Calculated properties

Nb1 O4 V1 [Pmma], no spin | HSE06 | computed band gap 0.00 eV